## Na2MgGeO4 (Pc), evaluated at temperature T = 600 K
r2SCAN results
κL ∥ a (within one 100 nm grain): 2.9 W/m-K
intragranular κ_lat along the b axis (grain size 100 nm): 2.5 W/m-K
lattice thermal conductivity along the c axis within a single 100 nm grain: 3.3 W/m-K

## Na2Mg2AsP (P4mm), evaluated at temperature T = 300 K
r2SCAN results
κL ∥ a (within one 100 nm grain): 1.8 W/m-K
intragranular κ_lat along the b axis (grain size 100 nm): 1.8 W/m-K
lattice thermal conductivity along the c axis within a single 100 nm grain: 0.92 W/m-K

## Al2Se3 (aluminum selenide) (P3m1), evaluated at temperature T = 600 K
r²SCAN+rVV10 results
κL ∥ a (within one 100 nm grain): 4.1 W/m-K
intragranular κ_lat along the b axis (grain size 100 nm): 4.1 W/m-K
lattice thermal conductivity along the c axis within a single 100 nm grain: 0.52 W/m-K

## Th2N2Te (I4/mmm), evaluated at temperature T = 300 K
r2SCAN results
κL ∥ a (within one 100 nm grain): 11 W/m-K
intragranular κ_lat along the b axis (grain size 100 nm): 11 W/m-K
lattice thermal conductivity along the c axis within a single 100 nm grain: 1.8 W/m-K

## SrCaMgSbP (Cmc21), evaluated at temperature T = 300 K
r²SCAN+rVV10 results
κL ∥ a (within one 100 nm grain): 3.0 W/m-K
intragranular κ_lat along the b axis (grain size 100 nm): 1.4 W/m-K
lattice thermal conductivity along the c axis within a single 100 nm grain: 1.7 W/m-K

## Zn2GeTe4 (I-42m), evaluated at temperature T = 600 K
r²SCAN+rVV10 results
κL ∥ a (within one 100 nm grain): 1.2 W/m-K
intragranular κ_lat along the b axis (grain size 100 nm): 1.2 W/m-K
lattice thermal conductivity along the c axis within a single 100 nm grain: 1.8 W/m-K

## Sr2OTe (P4/nmm), at 300 K
r²SCAN+rVV10 results
κL ∥ a (within one 100 nm grain): 4.2 W/m-K
intragranular κ_lat along the b axis (grain size 100 nm): 4.2 W/m-K
lattice thermal conductivity along the c axis within a single 100 nm grain: 2.3 W/m-K

## Na4Cd2Si3O10 (C2/c), at 600 K
r2SCAN results
κL ∥ a (within one 100 nm grain): 1.2 W/m-K
intragranular κ_lat along the b axis (grain size 100 nm): 1.2 W/m-K
lattice thermal conductivity along the c axis within a single 100 nm grain: 1.6 W/m-K

## BiInSe2 (R3m), evaluated at temperature T = 300 K
r²SCAN+rVV10 results
κL ∥ a (within one 100 nm grain): 0.97 W/m-K
intragranular κ_lat along the b axis (grain size 100 nm): 0.97 W/m-K
lattice thermal conductivity along the c axis within a single 100 nm grain: 0.40 W/m-K

## Mn2AlCr3S8 (R-3m), at 300 K
r2SCAN results
κL ∥ a (within one 100 nm grain): 7.6 W/m-K
intragranular κ_lat along the b axis (grain size 100 nm): 7.6 W/m-K
lattice thermal conductivity along the c axis within a single 100 nm grain: 6.9 W/m-K

## ordered Sr0.8Ca0.2Te (I4/mmm), evaluated at temperature T = 600 K
r²SCAN+rVV10 results
κL ∥ a (within one 100 nm grain): 2.9 W/m-K
intragranular κ_lat along the b axis (grain size 100 nm): 2.9 W/m-K
lattice thermal conductivity along the c axis within a single 100 nm grain: 2.0 W/m-K

## TlCoUS3 (Cmcm), evaluated at temperature T = 300 K
r2SCAN results
κL ∥ a (within one 100 nm grain): 1.2 W/m-K
intragranular κ_lat along the b axis (grain size 100 nm): 0.19 W/m-K
lattice thermal conductivity along the c axis within a single 100 nm grain: 1.3 W/m-K

## Cu2Si2AsP3 (C2), at 600 K
r2SCAN results
remark: metallic, and in good metals electrons carry most of the heat; the lattice part leaves out scattering by electrons, so may be too high
κL ∥ a (within one 100 nm grain): 3.4 W/m-K
intragranular κ_lat along the b axis (grain size 100 nm): 2.4 W/m-K
lattice thermal conductivity along the c axis within a single 100 nm grain: 3.4 W/m-K

## CuAlO(AsO4) (P21/c), at 300 K
r2SCAN results
κL ∥ a (within one 100 nm grain): 3.9 W/m-K
intragranular κ_lat along the b axis (grain size 100 nm): 5.0 W/m-K
lattice thermal conductivity along the c axis within a single 100 nm grain: 3.5 W/m-K

## La2InSbO7 (Imma), evaluated at temperature T = 600 K
r2SCAN results
κL ∥ a (within one 100 nm grain): 1.9 W/m-K
intragranular κ_lat along the b axis (grain size 100 nm): 2.3 W/m-K
lattice thermal conductivity along the c axis within a single 100 nm grain: 1.9 W/m-K

## KCdCl3 (potassium cadmium trichloride) (Pnma), evaluated at temperature T = 300 K
r²SCAN+rVV10 results
κL ∥ a (within one 100 nm grain): 0.64 W/m-K
intragranular κ_lat along the b axis (grain size 100 nm): 1.2 W/m-K
lattice thermal conductivity along the c axis within a single 100 nm grain: 0.55 W/m-K